Computed values

orthorhombic Ba₂CaP₂ [Ibam] by r2SCAN+rVV10 → shallow-acceptor binding energy (hydrogenic effective-mass model) 18.0 meV, aB* of a hydrogen-like acceptor 18.6 Å, hydrogenic donor ionization energy ED 14.1 meV, orbit radius of a donor electron in the hydrogenic model 24.2 Å, static relative permittivity εr screening a point charge 21.6